[PBEsol] K2As3 (Fmmm), Ba_K center (8-fold site), 1 in every 12 substituted: calculated energy of the lowest unoccupied state relative to the highest occupied state = 0.000 eV
[PBEsol] Ni2AgAl3 (P4/mmm), neutral V_Al center (8-fold site), 24-atom cell, μi = μi(pure element) (remark: doubtful): E_f = 2.7 eV
[PBEsol] IrBiP (P21/c) (remark: doubtful): relative permittivity εr (electronic contribution, averaged over directions) = 34.43, orientationally averaged refractive index in the long-wavelength limit = 5.868
[rev-vdW-DF2] TaSeTe (P3m1), 2D form, 2L: D(E) averaged from about 0.2 eV below to about 0.2 eV above EF = 0.672 states/eV per atom